Compound, Symmetry, Functional, Magnetic moment per atom [μB/atom]
valentinite (antimony(III) oxide), -, r2SCAN meta-GGA, 0.00
Na2BaGe4, I-42m, r2SCAN meta-GGA, 0.00
BiRhTe, P213, r2SCAN meta-GGA, 0.00
Cu2O(SeO4), C2/m, r2SCAN meta-GGA, 0.00
CuNiF4, P-421m, r2SCAN meta-GGA, 0.00
VF2 (vanadium(II) fluoride), P42/mnm, r2SCAN+U+rVV10, 0.00
Ru9B7P, Pm, r2SCAN meta-GGA, 0.00
Cs3AlICl5, F-43m, DFT (PBE), 0.00